Y₂TiRh₃ (P4/mmm)
functional: r²SCAN+SOC
volume per atom: 18.2 A^3/atom

La₅YAu₄Ga₂ (I4mm)
functional: PET-OMat-S (machine-learned potential)
formation energy per atom: -0.73 eV per atom